Calculated properties

According to rev-vdW-DF2, Sn3Se5Te [R3] has a computed VBM–CBM gap of 0.00 eV.
At the HSE level, BiIn4As2Sb [C2] (remark: doubtful: it includes the strain energy of another functional's geometry) shows a relative energy E_rel (reference: P-4m2 ordering) of 1.170 meV per atom.
At the PET-OMat-S (machine-learned potential) level, Mg3Be2Se2Te3 [R3m] (remark: without LO-TO splitting) shows a highest-frequency Γ mode without LO–TO splitting of 475 cm^-1.
At the optB88-vdW level, Cu2ScGeP [I4mm] shows a density of states N(E) averaged over approximately EF ± 0.2 eV of 0.485 states/eV per atom.